{"compound": "Ir5HgPb2Sn4(0001)", "space_group": "P-3m1, no. 164", "system": "another cut", "method": "r2SCAN", "surface formation energy [J/m^2]": 0.28}